Calculated properties

An unsupported (112) film with a thickness of 1.88 nm, made of tetragonal Al₃Hf (I4/mmm) (D0₂₂ structure, 8 atomic layers) was studied in RPBE on rescaled r2SCAN geometries (remark: not checked against measurements), where its excess energy with respect to bulk at 0 K equals 0.162 eV per atom and its surface excess energy based on nominal area at 0 K equals 1.40 J m-2.

Within PBEsol on rescaled r2SCAN geometries, an unsupported (0001) film with a thickness of 2.94 nm, made of trigonal Ta₂N (P3̄m1) (slab of 18 atomic layers cleaved to leave Ta 1.26 Å above the underlying N plane on each face) (remark: not checked against measurements) is found to have an excess energy with respect to bulk at 0 K of 0.181 eV per atom and a surface excess energy based on nominal area at 0 K of 3.21 J m-2.